Simulation summary

orthorhombic Pt4PbSb3 (Imm2, No. 44) by anisotropic Eliashberg theory in r2SCAN => anisotropic Eliashberg T_c (r2SCAN) 1.5 K
tetragonal MoRh2Zn (P4/mmm, No. 123) by anisotropic Eliashberg theory in r2SCAN => anisotropic Eliashberg T_c (r2SCAN) 3.4 K
C15 YRh2 by anisotropic Eliashberg theory in r2SCAN => anisotropic Eliashberg T_c (r2SCAN) 0.0 K
D022 HfGa3 by anisotropic Eliashberg theory in r2SCAN => anisotropic Eliashberg T_c (r2SCAN) 0.0 K
MoAlB MAB phase (Cmcm, No. 63) by anisotropic Eliashberg theory in r2SCAN => anisotropic Eliashberg T_c (r2SCAN) 0.0 K
LuYAu2 (Fm-3m) by anisotropic Eliashberg theory in r2SCAN => anisotropic Eliashberg T_c (r2SCAN) 0.9 K
tetragonal Nb2Se (P4/nmm, No. 129) by anisotropic Eliashberg theory in r2SCAN => anisotropic Eliashberg T_c (r2SCAN) 7.5 K
cubic TiRuRhIn (F-43m, No. 216) by anisotropic Eliashberg theory in r2SCAN => anisotropic Eliashberg T_c (r2SCAN) 0.0 K